Computed values

GGA-PBEsol predicts that H diffusion along the Σ3 (110) twist grain boundary in bcc Mo (remark: the same calculation in r2SCAN missed its lab check) has a hydrogen interstitial migration energy in the [1-12] direction of 0.47 eV and a hydrogen interstitial migration energy in the [1-1-1] direction of 0.47 eV.

r²SCAN gives H diffusion along the coincidence interface of Ir(111) with O-terminated α-quartz SiO2(0001) (matched at 13:4 surface cells, rotated by 13.9°, SiO2 strained by -0.4% and -0.4%) (remark: this method missed its lab check; an idealized interface) a hydrogen interstitial migration energy in the [-101] direction of 0.77 eV and a hydrogen interstitial migration energy in the [1-21] direction of 0.77 eV.

GGA-PBEsol gives H in fcc Cu: grain-boundary diffusion, Σ9 (221)[1-10] symmetric tilt (remark: the same calculation in r2SCAN missed its lab check) a hydrogen interstitial migration energy in the [1-10] direction of 0.12 eV and a hydrogen interstitial migration energy in the [11-4] direction of 0.48 eV.

r²SCAN gives H diffusion along the coincidence interface of Ru(0001) with O-terminated α-quartz SiO2(0001) (matched at 13:4 surface cells, rotated by 13.9°, SiO2 strained by -0.9% and -0.9%) (remark: this method missed its lab check; an idealized interface; metastable, as the host can rebuild around the defect; some host atoms leave their sites in the lowest form) a hydrogen interstitial migration energy in the [2-1-10] direction of 1.63 eV and a hydrogen interstitial migration energy in the [01-10] direction of 1.63 eV.

RPBE gives H transport along the coincidence interface of Ir(111) with TaN(0001) of WC type, N-terminated (matched at 16:13 surface cells, rotated by 13.9°, TaN strained by 2.7% and 2.7%) (remark: the same calculation in r2SCAN missed its lab check; an idealized interface) a hydrogen interstitial migration energy in the [-101] direction of 0.77 eV and a hydrogen interstitial migration energy in the [1-21] direction of 0.77 eV.